Calculated properties

[SCAN] LiPtScSi in F-43m: directionally averaged hole effective mass (harmonic mean) = 0.335 mₑ
[HISS] Ga2Li2S3Se in C2: lowest q = 0 optical phonon frequency ν_opt (minus sign if imaginary) = 103.2 cm⁻¹